Computed values

bare α-Al2O3(0001), surface O atom (bonded to 3 Al, and to Si of the adsorbate; level with the adsorbate-free surface's top heavy atom) beside reacted trisilylamine (split into H8NSi3 (on Al and O) and H (on Al)), coverage 0.73 per nm²; PBEsol ΔSCF on r2SCAN+rVV10 geometries (remark: its lab check passed, but had no case like this; other products may be lower); O 1s binding energy (referenced to the vacuum level of the adsorbate-free surface, calibrated to one measured line): 535.77 eV; O 1s CLS relative to the substrate component: 0.31 eV
amorphous InGaZnO4 with 6.9 OH groups/nm², surface O atom (bonded to H and Ga, and to Zr of the adsorbate; donating an H bond to O; 1.1 Å below the adsorbate-free surface's top heavy atom) beside intact adsorbed ZrCp(NMe2)3, coverage 0.86 per nm²; HSE06 ΔSCF on r2SCAN+rVV10 geometries (remark: its lab check passed, but had no case like this; one small patch, and a learned potential made the glass; the surface is metastable, as it has a lower form; at best metastable, as a reacted form is lower); O 1s binding energy (referenced to the vacuum level of the adsorbate-free surface, calibrated to one measured line): 536.36 eV; O 1s CLS relative to the substrate component: 1.82 eV